Simulation summary

According to r2SCAN meta-GGA, the (001) surface of Zr2Te (space group Pnma) (Te-terminated, with Zr beneath) has a work function of 3.5 eV.

At the r2SCAN meta-GGA level, the (100) surface of La12YSn3 (space group P4/mmm) (La4YSn3-terminated, with 8 La beneath) shows a work function of 2.7 eV.

According to r2SCAN meta-GGA, the (100) surface of La2Mo2O7 (space group Pnnm) (O-terminated, with O beneath) has a work function of 4.8 eV.

At the r2SCAN meta-GGA level, the (001) surface of CoNiAl2 (space group P4/mmm) (ending in Al over Co) shows a work function of 3.5 eV.

At the r2SCAN meta-GGA level, the (011) surface of SrCa2Zn4 (space group Immm) (Zn-terminated, with Sr beneath) shows a work function of 3.2 eV.

According to r2SCAN meta-GGA, the (100) surface of SmPt4In (space group F-43m) (terminated by half a layer of Sm, with 2 Pt beneath) has a work function of 3.6 eV.

According to r2SCAN meta-GGA, the (100) surface of Tb2Rh3Sn5 (space group Cmc2_1) (Tb2Rh3Sn5-terminated, with Tb2Rh3Sn5 beneath) has a work function of 4.3 eV.

According to r2SCAN meta-GGA, the (10-10) surface of TaNiP8 (space group P-31c) (TaP4-terminated, with 2 P beneath) has a work function of 5.0 eV.

At the r2SCAN meta-GGA level, the (001) surface of MgTi3V5O16 (space group P1) (terminated by 2 O (out of 3 O), with O beneath) shows a work function of 5.9 eV.

At the r2SCAN meta-GGA level, the (51-1) surface of Ba8SrMg2 (space group C2/m) (ending in Ba over Ba2Mg) shows a work function of 2.5 eV.

At the r2SCAN meta-GGA level, the (101) surface of Sr4Ca3Mg (space group P4/mmm) (Sr-terminated, with Ca and Sr beneath) shows a work function of 2.7 eV.

At the r2SCAN meta-GGA level, the (010) surface of Mg8AgZn2 (space group C2/m) (Mg8AgZn2-terminated, with Mg8AgZn2 beneath) shows a work function of 3.9 eV.

According to r²SCAN+rVV10, the (10-11) surface of ordered Ba0.5Ca0.5As (space group P-6m2) (terminated by half a layer of As, with Ca beneath) has a work function of 3.7 eV.

At the r2SCAN meta-GGA level, the (10-10) surface of 211 MAX phase Nb2AlC (terminated by 2 C, with Nb2Al beneath) shows a work function of 5.0 eV.

According to r2SCAN meta-GGA, the (111) surface of HfZr3Ga2 (space group Fmm2) (ending in Zr over Ga, Zr and Hf) has a work function of 3.6 eV.

According to r2SCAN meta-GGA, the (0001) surface of Ba2Cu2IrO6 (space group R-3m) (ending in Ba over CuO3) has a work function of 2.5 eV.